Computed values

Q: What does ωB97X-D3(BJ) give for gaseous VOCl3⁺ (doublet, cation of: trichlorooxovanadium)?
A: The maximum Cl–V–O valence angle is 112 degrees.